DFT results

a Ga dangling bond (backed by three N) with added O near the interface of SiO2 on the polar faces of Al0.25Ga0.75N, 0.6 Å into the Al0.25Ga0.75N from interface 1, the metal face, (0001), of Al0.25Ga0.75N against SiO2 by r2SCAN (remark: one site in one model; shallow levels aren't counted; a lower structure may be missing; the passivant also bonds to other atoms; the passivant doesn't stay bonded at the defect; the defect moves or rebonds away from this site) => stable charge with the Fermi level at the VBM of Al0.25Ga0.75N 1 e, stable charge with the Fermi level at the CBM of Al0.25Ga0.75N -1 e